Simulation summary

Calculations on BaCa4O5 (I4/m) (face: (0 0 1)) with r²SCAN yield a proportion of the equilibrium crystal habit covered by {001} faces of 36 %.
Calculations on LiBaAgSnS4 (I-4) (face: (0 0 1)) with r2SCAN+rVV10 yield a proportion of the equilibrium crystal habit covered by {001} faces of 16 %.